Relaxed structures from a DFT study of the aqueous cleavage of the Mo-N bond of MoO2(OH)-NHMoO2OH (a cluster model of the oxidised surface of a nitride of Mo) by HO2⁻ (keeping its O-O bond); 3 further explicit waters

They can include metastable forms and fragments. Learned potentials proposed many of the starting structures.

The reactants' complex (10 H, 2 Mo, 1 N and 11 O atoms, charge -1, singlet), relaxed in B3LYP-D4 in a continuum of water:
24
pbc="F F F"
O -1.493 1.797 3.237
Mo -1.277 1.109 1.674
O 0.106 1.84 0.842
O -2.703 1.353 0.706
N -0.957 -0.815 1.881
Mo -0.356 -2.12 0.545
O -0.467 -3.698 1.232
O 1.319 -1.763 0.113
O -1.353 -1.996 -0.877
O 2.702 1.111 0.965
O 2.634 -0.075 1.781
O 0.132 1.524 -1.74
O 1.842 -0.332 -2.106
O -2.158 0.43 -1.864
H -0.806 1.091 -1.871
H -1.017 -1.171 2.843
H 1.764 1.441 0.979
H 2.21 -0.738 1.174
H 0.176 1.712 -0.743
H 1.629 -0.87 -2.884
H 0.83 0.784 -1.928
H 1.683 -0.921 -1.321
H -2.521 0.803 -1.027
H -1.919 -0.494 -1.61

An intermediate (10 H, 2 Mo, 1 N and 11 O atoms, charge -1, singlet), relaxed in B3LYP-D4 in a continuum of water:
24
pbc="F F F"
O -0.262 2.599 -0.521
Mo 1.153 1.605 -0.407
O 2.554 2.594 -0.282
O 1.268 0.565 -1.784
N 0.991 0.481 1.352
Mo 2.02 -1.352 1.561
O 0.963 -2.351 0.65
O 1.828 -1.592 3.24
O -2.575 1.89 -1.856
O 3.536 -0.315 0.813
O 3.838 -1.713 1.078
O -0.246 -1.794 -1.831
O -1.743 -0.116 1.725
O -2.569 -0.678 -0.798
H -1.828 -0.93 2.244
H -1.739 2.195 -1.433
H -2.396 1.914 -2.809
H 1.29 1.09 2.126
H 0.252 -0.961 -1.971
H 0.154 -2.145 -1.009
H -2.074 -0.353 0.817
H -0.027 0.264 1.52
H -2.611 0.211 -1.223
H -1.776 -1.108 -1.2

An intermediate (10 H, 2 Mo, 1 N and 11 O atoms, charge -1, singlet), relaxed in B3LYP-D4 in a continuum of water:
24
pbc="F F F"
O 0.465 3.138 -2.621
Mo 1.1 1.719 -1.859
O 1.534 0.544 -3.067
O 2.459 2.153 -0.862
N -0.317 0.916 -0.674
Mo -0.107 -1.105 0.896
O 1.12 0.052 1.66
O 0.01 -2.43 1.957
O 0.497 -1.866 -0.681
O -1.716 -0.226 1.512
O -1.979 -1.12 0.376
O 1.45 2.644 1.664
O -2.46 -2.983 3.402
O -0.243 -1.558 -3.169
H -1.154 -1.238 -3.258
H -0.674 1.622 -0.021
H 0.161 -1.733 -1.626
H -1.119 0.616 -1.239
H 1.93 2.685 0.806
H 2.094 2.911 2.338
H -1.608 -2.847 2.947
H -2.969 -2.189 3.179
H 1.202 1.061 1.671
H 0.324 -0.77 -3.333

An intermediate (10 H, 2 Mo, 1 N and 11 O atoms, charge -1, singlet), relaxed in B3LYP-D4 in a continuum of water:
24
pbc="F F F"
O -1.285 2.455 -1.08
Mo 0.284 1.35 -1.324
O 1.407 2.637 -1.374
O 0.117 0.836 -2.953
N 0.322 1.631 1.099
Mo -0.3 0.207 2.437
O 0.632 -1.109 1.814
O -1.955 0.155 1.981
O 1.427 -2.415 -2.253
O 0.379 1.439 3.824
O -0.185 0.203 4.354
O 1.411 -0.14 -0.78
O -0.559 -2.727 -0.303
O -1.427 -0.214 -0.833
H -0.098 -2.392 0.491
H 1.003 -2.251 -3.109
H -2.144 2.004 -1.108
H 1.296 1.876 1.304
H 1.303 -0.525 0.112
H 1.482 -1.526 -1.821
H 0.144 -2.792 -0.989
H -0.216 2.491 1.246
H -1.12 -1.155 -0.726
H -1.916 -0.038 -0.008

An intermediate (10 H, 2 Mo, 1 N and 11 O atoms, charge -1, singlet), relaxed in B3LYP-D4 in a continuum of water:
24
pbc="F F F"
O -2.145 2.238 -0.644
Mo -0.497 1.727 -0.803
O 0.426 3.177 -0.575
O -0.266 1.29 -2.487
N -0.361 1.424 1.527
Mo -0.291 -0.34 2.597
O 0.094 0.179 4.177
O 1.076 -1.038 1.804
O 0.304 -2.52 -0.761
O -2.2 -0.446 2.006
O -1.71 -1.628 2.692
O 1.362 -0.882 -2.809
O 1.452 0.52 -0.461
O -1.386 -0.405 -0.617
H 1.637 -0.043 -1.249
H 0.796 -2.297 0.049
H 0.833 -2.143 -1.494
H 0.467 1.967 1.797
H 2.056 -0.799 -3.48
H 0.737 -0.131 -2.959
H 1.462 -0.089 0.307
H -1.167 1.968 1.854
H -0.779 -1.189 -0.68
H -1.902 -0.538 0.207

An intermediate (10 H, 2 Mo, 1 N and 11 O atoms, charge -1, singlet), relaxed in B3LYP-D4 in a continuum of water:
24
pbc="F F F"
O -0.117 -2.282 -3.41
Mo 0.462 -1.717 -1.891
O 0.757 -3.047 -0.818
O 1.902 -0.778 -2.102
N -0.995 -0.499 -1.028
Mo -0.875 1.638 -1.339
O -1.471 1.477 -2.953
O -2.069 2.549 -0.46
O 0.615 2.51 -1.478
O -0.487 0.248 1.661
O 0.148 1.205 0.786
O -2.568 1.823 2.162
O 2.144 -2.363 1.516
O 2.482 0.17 0.513
H 1.636 -2.688 0.739
H -0.999 -0.657 -0.005
H -1.269 0.79 1.978
H -2.391 2.548 2.781
H 1.512 -2.384 2.251
H -2.486 2.222 1.265
H -1.908 -0.809 -1.386
H 2.413 -0.71 0.962
H 1.096 0.816 0.694
H 2.467 -0.063 -0.439

The products' complex (10 H, 2 Mo, 1 N and 11 O atoms, charge -1, singlet), relaxed in B3LYP-D4 in a continuum of water:
24
pbc="F F F"
O -0.685 3.382 0
Mo -1.233 1.761 0.245
O -2.956 1.882 0.344
O -0.681 1.312 1.862
N -1.403 1.497 -2.022
Mo 1.509 -2.026 1.649
O 2.09 -2.965 2.979
O -0.226 -2.171 1.516
O 2.221 -2.617 0.178
O 1.299 0.074 2.931
O 2.105 -0.16 1.737
O -1.625 -0.544 -0.099
O 0.769 0.933 -0.461
O 1.024 -1.258 -1.982
H 0.816 0.147 -1.076
H -2.129 2.114 -2.395
H 0.496 0.581 2.548
H -1.658 0.54 -2.276
H -2.556 -0.757 0.066
H -1.103 -1.149 0.493
H -0.536 1.722 -2.516
H 1.318 0.675 0.311
H 1.483 -1.831 -1.326
H 1.661 -1.142 -2.704

The reactants' complex (10 H, 2 Mo, 1 N and 11 O atoms, charge -1, singlet), relaxed in B3LYP-D4 in a continuum of water:
24
pbc="F F F"
O -0.695 2.577 2.833
Mo -0.341 1.382 1.646
O 0.638 2.067 0.367
O -1.819 0.767 0.957
N 0.611 -0.12 2.541
Mo 1.011 -1.873 1.846
O 1.55 -2.859 3.124
O 2.241 -1.739 0.648
O -0.521 -2.589 1.095
O -1.404 -1.752 -1.203
O -2.552 -0.912 -0.988
O 2.326 0.41 -1.122
O 0.098 -0.176 -2.633
O -0.788 2.391 -2.038
H 1.808 1.058 -0.596
H 0.734 -0.003 3.555
H -0.842 -2.264 0.184
H -2.259 -0.298 -0.258
H 2.388 -0.367 -0.527
H -0.783 -1.164 -1.757
H 0.958 -0.053 -2.158
H -0.326 0.711 -2.54
H -0.309 2.365 -1.18
H -1.724 2.441 -1.794

The reactants' complex (10 H, 2 Mo, 1 N and 11 O atoms, charge -1, singlet), relaxed in B3LYP-D4 in a continuum of water:
24
pbc="F F F"
O -2.144 2.719 1.447
Mo -0.992 1.848 0.51
O 0.55 2.617 0.781
O -1.516 1.94 -1.144
N -1.131 -0.051 1.329
Mo 0.536 -1.578 0.965
O -0.123 -2.672 2.13
O 1.642 -0.558 1.858
O 1.53 -2.542 -0.089
O 2.81 1.657 -0.229
O 3.475 1.14 0.942
O 0.672 0.084 -0.711
O -1.182 -2.13 -0.482
O -2.009 -0.477 -2.394
H -1.504 -0.527 -3.22
H -1.195 0.042 2.35
H 2.064 2.2 0.153
H 2.824 0.463 1.29
H 1.56 0.521 -0.734
H -1.456 -1.506 -1.218
H 0.442 -0.172 -1.618
H -0.988 -2.975 -0.917
H -1.84 0.425 -2.039
H -2.023 -0.467 1.038
